Simulation summary

| Crystal | Space group | Theory | Result |
|---|---|---|---|
| Zn3GaN | Pm-3m | PET-OMAD-S (machine-learned potential) | longitudinal wave velocity of the polycrystalline aggregate 4.131 km s⁻¹; transverse wave speed cT in a polycrystalline solid 1.317 km s⁻¹; Debye temperature from elastic constants 185.1 K |
| orthorhombic Gd₂Ni₃Ga₂ | Pmma | PBE+U | a-axis lattice constant 9.030 Å; lattice parameter b 4.052 Å; c 6.916 Å |